DFT (r2SCAN) run on AlNb₂C MAX phase, Sn atom occupying an Al lattice site, x_Sn = 25% finished: density of states within about 0.4 eV of the Fermi energy = 0.402 states/eV per atom
hybrid DFT (HSE06) run on infinite-layer CuSrO₂, Sb atom occupying a Cu lattice site, x_Sb = 25% (remark: doubtful: the average over energy may be far from the value at the Fermi level itself, and can even change the other way) finished: density of states within about 0.4 eV of the Fermi energy = 0.048 states/eV per atom
DFT (PBEsol) run on Sr2AuAg3Al4 (P-4m2), neutral Sr interstitial, 30-atom cell finished: density of states within about 0.4 eV of the Fermi energy = 0.438 states/eV per atom
hybrid DFT (HSE06) run on MoTaN (P4/nmm), Cl atom occupying a N lattice site, on 1 of 8 sublattice sites finished: density of states within about 0.4 eV of the Fermi energy = 0.237 states/eV per atom
MS-B86bl run on Sn₄ZnRu (I4/mcm), neutral missing Sn atom, 24 atoms per supercell finished: density of states within about 0.4 eV of the Fermi energy = 0.298 states/eV per atom
WC run on Fe2TlSe2 (I4/mmm), Cu substituting for Fe, 1 in 10 (remark: doubtful: the cells may differ in a second way, such as a distortion that only some of them made, so their differences needn't come from the stated change) finished: density of states within about 0.4 eV of the Fermi energy = 0.530 states/eV per atom, DOS spin polarization near E_F = -38.40 %
r2SCAN+SOC run on WIr8 (I4/mmm), Cu substituting for Ir (next to 11 Ir and 1 W), 1 in 24 finished: density of states within about 0.4 eV of the Fermi energy = 0.758 states/eV per atom
SOGGA11 run on Ni₂CuTeO₆ (R3), Li atom occupying a Cu lattice site, on 1 of 4 sublattice sites finished: density of states within about 0.4 eV of the Fermi energy = 0.595 states/eV per atom, DOS spin polarization near E_F = -9.14 %, net magnetic moment of the simulation cell (spin only) = 2.076 μB, largest single-site spin moment (m_max) = 1.436 μB
hybrid DFT (HSE06) run on TiTa₂Si₂C₅ (P3m1), Ge atom occupying a C lattice site (next to 4 Si), on 1 of 15 sublattice sites finished: density of states within about 0.4 eV of the Fermi energy = 0.196 states/eV per atom
hybrid DFT (HSE06) run on Ga₄YLaCa₂Si₃Ge (Cm) finished: density of states within about 0.4 eV of the Fermi energy = 0.300 states/eV per atom, mixing enthalpy with respect to C2/m Ca₂LaYGa₄Si₄ and C2/m Ca₂LaYGa₄Ge₄ = 2.446 meV/atom
DFT (r2SCAN) run on Ga₂CuPtCa (I-4m2), neutral missing Cu atom, 25 atoms per supercell finished: density of states within about 0.4 eV of the Fermi energy = 0.442 states/eV per atom
HSE03 run on SnGe₁₁ (R3) finished: density of states within about 0.4 eV of the Fermi energy = 0.024 states/eV per atom
optB88-vdW run on β-Bi₂Rh finished: density of states within about 0.4 eV of the Fermi energy = 0.334 states/eV per atom
DFT (r2SCAN) run on In₂Rh₄LaCa (P-6m2) finished: density of states within about 0.4 eV of the Fermi energy = 0.639 states/eV per atom
DFT (r2SCAN) run on Ba3In3Ga2 (P63/mmc), neutral Ba vacancy (14-fold site), 32-atom cell finished: density of states within about 0.4 eV of the Fermi energy = 0.499 states/eV per atom
hybrid DFT (HSE06) run on TiWHf₂O₈ (C2), neutral missing O atom (next to 2 Hf and 1 Ti), 36 atoms per supercell finished: density of states within about 0.4 eV of the Fermi energy = 0.007 states/eV per atom, net magnetic moment of the simulation cell (spin only) = 6 μB, largest single-site spin moment (m_max) = 0.718 μB
rVV10 run on Mo₃TaSe₄Te₄ (Cm), neutral O in an interstitial position, 24 atoms per supercell finished: density of states within about 0.4 eV of the Fermi energy = 0.326 states/eV per atom
hybrid DFT (HSE06) run on In₅CoYb (P4/mmm), Pb atom occupying an In lattice site (12-fold site), on 1 of 20 sublattice sites (remark: doubtful) finished: density of states within about 0.4 eV of the Fermi energy = 0.342 states/eV per atom
DFT (PBEsol) run on Hf12Al3Sn (P4/mmm) finished: density of states within about 0.4 eV of the Fermi energy = 0.826 states/eV per atom
rev-vdW-DF2 run on tetragonal Cr₂B, Mo atom occupying a Cr lattice site, on 1 of 16 sublattice sites finished: density of states within about 0.4 eV of the Fermi energy = 0.844 states/eV per atom
rMS-RPBEl run on NbZr₄HfN₆ (P3m1), neutral missing N atom (site 1 of 6), 36 atoms per supercell finished: density of states within about 0.4 eV of the Fermi energy = 0.342 states/eV per atom
r2SCAN+rVV10 run on Al₆Fe (Cmcm), Ni atom occupying a Fe lattice site, on 1 of 4 sublattice sites finished: density of states within about 0.4 eV of the Fermi energy = 0.354 states/eV per atom
rev-vdW-DF2 run on CPb₃ (Pmmn) finished: density of states within about 0.4 eV of the Fermi energy = 0.452 states/eV per atom
r2SCAN+SOC run on NiAs-type TiS, Ag atom occupying a Ti lattice site, on 1 of 18 sublattice sites finished: density of states within about 0.4 eV of the Fermi energy = 0.659 states/eV per atom